DFT results

r2SCAN+U run on Bi2NiMnO6 (space group No. 15), (111)-oriented surface, terminated by O (out of Bi2O2), with Bi2O (out of Bi2O2) and O beneath finished: μ_loc (topmost Ni atoms) = 1.67 Bohr magnetons, μ_loc (topmost Mn atoms) = 2.67 Bohr magnetons
r²SCAN run on LaCrS3 (space group No. 62), (101)-oriented surface, S-terminated, with La beneath finished: μ_loc (topmost Cr atoms) = 2.74 Bohr magnetons
r2SCAN+U run on K2Co(HPO3)2·2H2O (space group No. 12), (001)-oriented surface, H-terminated, with O beneath finished: μ_loc (topmost Co atoms) = 2.64 Bohr magnetons
r²SCAN run on WFe2 (space group P63/mmc), (10-11) surface, ending in half a plane of Fe over 2 Fe finished: μ_loc (topmost Fe atoms) = 3.01 Bohr magnetons
r2SCAN+rVV10 run on Y5Fe2Te2 (space group No. 63), (001)-oriented surface, Te-terminated, with Y beneath finished: μ_loc (topmost Fe atoms) = 2.39 Bohr magnetons
r²SCAN run on LaFe2Si2 (space group No. 139), (103)-oriented surface, Fe-terminated, with Si beneath finished: μ_loc (topmost Fe atoms) = 2.58 Bohr magnetons
r2SCAN+U run on wolframite-type MnMoO4 (space group P2/c), (110) surface, ending in 2 O over MnMo finished: μ_loc (topmost Mn atoms) = 4.00 Bohr magnetons
r²SCAN run on VAuAl (space group No. 129), (001)-oriented surface, Au-terminated, with Al beneath finished: μ_loc (topmost V atoms) = 1.22 Bohr magnetons
r2SCAN+U+rVV10 run on C2H7FeO8P (space group P21/c), (010) surface, ending in H over O finished: μ_loc (topmost Fe atoms) = 3.44 Bohr magnetons
r²SCAN run on Ti4CrC5 (space group No. 166), (10-11)-oriented surface, terminated by a half-occupied layer of C, with Ti, C, Ti, C and Cr beneath finished: μ_loc (topmost Cr atoms) = 1.16 Bohr magnetons
r2SCAN+rVV10 run on Mn2CrSe6 (space group No. 12), (20-1)-oriented surface, terminated by 3 Se, with Mn2Cr beneath finished: μ_loc (topmost Mn atoms) = 3.22 Bohr magnetons, μ_loc (topmost Cr atoms) = 2.77 Bohr magnetons
r²SCAN run on Ag2NiRhF8 (space group P2/m), (010) surface, ending in half a plane of NiF2 over Ag finished: μ_loc (topmost Ni atoms) = 1.63 Bohr magnetons
r2SCAN+U run on Y3Ti4O12 (space group Pnma), (100) surface, ending in 2 O over Y and O finished: μ_loc (topmost Ti atoms) = 0.00 Bohr magnetons
r²SCAN run on Ba4YMn3O12 (space group No. 166), (01-12)-oriented surface, BaO-terminated, with Ba beneath finished: μ_loc (topmost Mn atoms) = 2.18 Bohr magnetons
r²SCAN run on Ba2CuTeO6 (space group No. 2), (111)-oriented surface, Ba-terminated, with O beneath finished: μ_loc (topmost Cu atoms) = 0.58 Bohr magnetons
r²SCAN run on Eu2In (space group No. 62), (100)-oriented surface, Eu-terminated, with Eu beneath finished: μ_loc (topmost Eu atoms) = 7.09 Bohr magnetons
r²SCAN run on LaMgGe (space group No. 129), (001)-oriented surface, La-terminated, with Ge beneath finished: μ_loc (topmost La atoms) = 0.26 Bohr magnetons
r²SCAN run on Ni2MnGa (space group No. 139), (001)-oriented surface, terminated by a half-occupied layer of MnGa, with 2 Ni beneath finished: μ_loc (topmost Mn atoms) = 4.01 Bohr magnetons, μ_loc (topmost Ni atoms) = 0.54 Bohr magnetons
r2SCAN+U run on Ni(VO)2(PO4)2 (space group No. 14), (010)-oriented surface, terminated by a half-occupied layer of O, with V beneath finished: μ_loc (topmost V atoms) = 0.66 Bohr magnetons, μ_loc (topmost Ni atoms) = 1.66 Bohr magnetons
r2SCAN+rVV10 run on CaMnBi2 (space group No. 129), (102)-oriented surface, MnBi-terminated, with Ca beneath finished: μ_loc (topmost Mn atoms) = 4.29 Bohr magnetons
r²SCAN run on MnRuO4 (space group No. 109), (100)-oriented surface, O-terminated, with MnRuO2 beneath finished: μ_loc (topmost Ru atoms) = 1.10 Bohr magnetons
r2SCAN+U run on Cs3MnO3 (space group No. 2), (001)-oriented surface, O-terminated, with Cs beneath (remark: The ionisation energy lies outside the usual range, so it may be wrong) finished: μ_loc (topmost Mn atoms) = 3.13 Bohr magnetons
r²SCAN run on GdSi (space group No. 62), (210)-oriented surface, Si-terminated, with Gd beneath finished: μ_loc (topmost Gd atoms) = 7.24 Bohr magnetons
r²SCAN run on CmSi2 (space group I41/amd), (112) surface, ending in Si over Cm finished: local magnetic moment of the topmost Cm atoms (within atomic spheres) = 6.81 Bohr magnetons
r²SCAN run on URhIn (space group No. 189), (10-10)-oriented surface, U-terminated, with Rh beneath finished: μ_loc (topmost U atoms) = 2.32 Bohr magnetons
r²SCAN run on MnFeGe (space group No. 164), (10-10)-oriented surface, terminated by a half-occupied layer of Mn, with FeGe beneath finished: μ_loc (topmost Mn atoms) = 3.79 Bohr magnetons, μ_loc (topmost Fe atoms) = 2.62 Bohr magnetons
r2SCAN+U run on Y2AlCrO6 (space group P21/c), (11-3) surface, ending in O over 3 O finished: μ_loc (topmost Cr atoms) = 2.30 Bohr magnetons
r²SCAN run on Mn2GeC (space group No. 194), (0001)-oriented surface, terminated by a half-occupied layer of Ge, with Mn beneath finished: μ_loc (topmost Mn atoms) = 2.33 Bohr magnetons
r²SCAN run on NiRhF6 (space group R-3), (0001) surface, ending in half a plane of Ni over 3 F finished: μ_loc (topmost Ni atoms) = 1.71 Bohr magnetons, μ_loc (topmost Rh atoms) = 0.53 Bohr magnetons
r²SCAN run on CeMgGa (space group P-62m), (10-10) surface, ending in Ce over Ga finished: μ_loc (topmost Ce atoms) = 1.18 Bohr magnetons
r2SCAN+rVV10 run on C28H22CuN8O6 (space group No. 2), (010)-oriented surface, terminated by a half-occupied layer of H, with H beneath finished: μ_loc (topmost Cu atoms) = 0.66 Bohr magnetons
r²SCAN run on CeNi2Al3 (space group No. 191), (10-11)-oriented surface, terminated by a half-occupied layer of Al, with Ni beneath finished: μ_loc (topmost Ce atoms) = 0.85 Bohr magnetons